Compound & Space group & System & Theory & Result \\
\hline
Heusler CeAu2In & - & - & LDA & density of states N(E) averaged over approximately E$_F$ ± 0.2 eV 1.492 states/eV per atom; electron spin polarization in an energy window around E$_F$ 39.61 %; maximum local spin moment 0.383 Bohr magnetons \\
Na4SrCS & P-6m2 & - & SCAN & density of states N(E) averaged over approximately E$_F$ ± 0.2 eV 0.195 states/eV per atom \\
cubic Pd$_3$Al & No. 221 & on the lattice of Pd3Sn & LAK & density of states N(E) averaged over approximately E$_F$ ± 0.2 eV 0.814 states/eV per atom; mean Fermi velocity ⟨v$_F$⟩ 3.427 10⁵ m/s \\
hexagonal WTiS$_4$ & No. 187 & - & HSE06+D3(BJ) & density of states N(E) averaged over approximately E$_F$ ± 0.2 eV 0.141 states/eV per atom \\
VAu3 & Pm-3m & - & HSE06 & density of states N(E) averaged over approximately E$_F$ ± 0.2 eV 0.353 states/eV per atom; electron spin polarization in an energy window around E$_F$ 7.33 %; elastic constant C$_{11}$ 163.6 GPa; elastic constant C$_{12}$ 112.6 GPa; elastic constant C$_{44}$ 40.56 GPa; maximum local spin moment 2.739 Bohr magnetons \\
monoclinic Zn$_2$Ge$_3$ & No. 12 & on the lattice of Mg2Ge3 & TM & density of states N(E) averaged over approximately E$_F$ ± 0.2 eV 0.472 states/eV per atom \\
hexagonal Sc$_3$Pd$_2$GaSn$_3$ & No. 174 & on the lattice of Sc3Pd2Al3Ga & r²SCAN+SOC & density of states N(E) averaged over approximately E$_F$ ± 0.2 eV 0.318 states/eV per atom \\
trigonal Au$_3$InBi & No. 156 & +3% biaxial strain in the (0001) plane, other dimensions held & r2SCAN & density of states N(E) averaged over approximately E$_F$ ± 0.2 eV 0.333 states/eV per atom; average in-plane stress (σ$_{xx}$ + σ$_{yy}$)/2 (tensile > 0) 4.401 GPa \\
cubic ScPtAuAl & No. 216 & - & WC & density of states N(E) averaged over approximately E$_F$ ± 0.2 eV 0.466 states/eV per atom; mean Fermi velocity ⟨v$_F$⟩ 7.164 10⁵ m/s \\
Co3BSn & Pm-3m & +1.5% shear strain between [001] and [110] & LDA & density of states N(E) averaged over approximately E$_F$ ± 0.2 eV 0.636 states/eV per atom; energy relative to the unstrained structure 0.560 meV/atom; τ 1.086 GPa \\
hexagonal FeZn$_2$Al$_3$Ga$_3$ & No. 189 & - & PBEsol & density of states N(E) averaged over approximately E$_F$ ± 0.2 eV 0.454 states/eV per atom \\
tetragonal Ba$_2$RuPbS$_6$ & No. 123 & at 1 GPa & mBEEF & density of states N(E) averaged over approximately E$_F$ ± 0.2 eV 0.394 states/eV per atom; maximum local spin moment 2.007 Bohr magnetons \\